Calculated properties

## In-Ga-O in the amorphous phase (In:Ga at. ratio 2:1), In atom (bonded to 6 O; 3.83 Å from the defect) at an O vacancy with one H 2.8 Å away (charge -1; as H on metal; the missing O was bonded to 2 In and 2 Ga; the metals nearest to the vacant site are In at 1.8 Å, Ga at 1.9 Å, In at 2.2 Å, Ga at 2.5 Å and Ga at 3.6 Å)
LAK on r²SCAN geometries results
remark: such values missed their lab check, which had only other elements; a learned potential made the glass; metals trap two of the electrons, and in HSE06 such forms are almost never as stable as charge +1; includes a lasting rearrangement of the glass
quadrupole coupling C_Q of ¹¹⁵In: -235 MHz

## amorphous In-Ga-Zn oxide (In:Ga:Zn = 10:1:1), In atom (bonded to 5 O; 2.26 Å from the defect) at an O vacancy with one H 3.6 Å away (charge -1; as H on metal; the missing O was bonded to 3 In and 1 Zn; the metals nearest to the vacant site are In at 1.7 Å, In at 2.0 Å, In at 2.3 Å, In at 3.5 Å and In at 3.9 Å)
LAK on r²SCAN geometries results
remark: such values missed their lab check, which had only other elements; a learned potential made the glass; it may ionize in a larger cell; metals trap two of the electrons, and in HSE06 such forms are almost never as stable as charge +1
quadrupole coupling C_Q of ¹¹⁵In: 292 MHz